Computed values

crystal  case  theory  intrinsic atomic orbital charge on Zn [e]  intrinsic atomic orbital charge on the L-histidinate ligand [e]  mean intrinsic atomic orbital charge per water ligand [e]  intrinsic atomic orbital charge on the most positive H [e]
aqueous [Zn(C$_6$H$_8$N$_3$O$_2$)(H$_2$O)$_3$]⁺ ion  octahedral, singlet, ligand bound by 1 amine N, 1 carboxyl O and 1 ring N, protonated at ring N; ligand, in any protonation state: L-histidinate  ωB97M-V/SMD//B3LYP-D4 with no outer waters  1.54  -0.73  0.06  0.432